tetragonal F8Ga2KRb (space group I-4) was studied in r2SCAN meta-GGA, where its average net Bader charge per Rb atom equals 0.93 e, its average net Bader charge per K atom equals 0.92 e, its average net Bader charge per Ga atom equals 2.14 e and its average net Bader charge per F atom equals -0.77 e.
cubic Cs2F6LiY (space group Fm-3m) was studied in r2SCAN meta-GGA, where its average net Bader charge per Cs atom equals 0.91 e, its average net Bader charge per Li atom equals 0.94 e, its average net Bader charge per Y atom equals 2.35 e and its average net Bader charge per F atom equals -0.85 e.
omega-Zr was studied in r2SCAN meta-GGA, where its average net Bader charge per Zr atom equals 0.00 e.
Within r2SCAN meta-GGA, tetragonal HfPt7Si2 (space group I4/mmm) is found to have an average net Bader charge per Hf atom of 2.02 e, an average net Bader charge per Pt atom of -0.74 e and an average net Bader charge per Si atom of 1.58 e.
Within r2SCAN+rVV10, C7H10N2O2 (space group P-1) is found to have an average net Bader charge per C atom of 0.60 e, an average net Bader charge per H atom of 0.08 e, an average net Bader charge per O atom of -1.20 e and an average net Bader charge per N atom of -1.31 e.
tetragonal CaSi2Y2 (space group P4/mbm) was studied in r2SCAN meta-GGA, where its average net Bader charge per Ca atom equals 1.24 e, its average net Bader charge per Y atom equals 1.38 e and its average net Bader charge per Si atom equals -1.85 e.
trigonal IrMnO6Rh (space group P-31c) was studied in r2SCAN+U, where its average net Bader charge per Mn atom equals 1.83 e, its average net Bader charge per Rh atom equals 1.64 e, its average net Bader charge per Ir atom equals 2.08 e and its average net Bader charge per O atom equals -0.92 e.
Within r2SCAN meta-GGA, trigonal IInMgO6 (space group P-31c) is found to have an average net Bader charge per Mg atom of 1.79 e, an average net Bader charge per In atom of 2.01 e, an average net Bader charge per I atom of 3.64 e and an average net Bader charge per O atom of -1.24 e.
monoclinic C2H8Cl3CuN (space group C2/c) was studied in r2SCAN+rVV10, where its average net Bader charge per N atom equals -1.11 e, its average net Bader charge per H atom equals 0.18 e, its average net Bader charge per Cu atom equals 0.99 e, its average net Bader charge per C atom equals 0.26 e and its average net Bader charge per Cl atom equals -0.60 e.
Within r2SCAN meta-GGA, hexagonal Ge6MgNi6 (space group P6/mmm) is found to have an average net Bader charge per Mg atom of 1.66 e, an average net Bader charge per Ni atom of -0.17 e and an average net Bader charge per Ge atom of -0.10 e.
Within r2SCAN meta-GGA, Sc2MnSnC (space group P4/mmm) is found to have an average net Bader charge per Sc atom of 1.58 e, an average net Bader charge per Mn atom of 0.61 e, an average net Bader charge per Sn atom of -1.67 e and an average net Bader charge per C atom of -2.10 e.
monoclinic Ag2K3NaP2 (space group Pm) was studied in r2SCAN+rVV10, where its average net Bader charge per K atom equals 0.74 e, its average net Bader charge per Na atom equals 0.81 e, its average net Bader charge per Ag atom equals -0.23 e and its average net Bader charge per P atom equals -1.29 e.